CaSn2O3 in P4/nmm, #129, keeping the PbSn2O3 lattice; rev-vdW-DF2; density of states within about 0.4 eV of the Fermi level: 0.176 states/eV per atom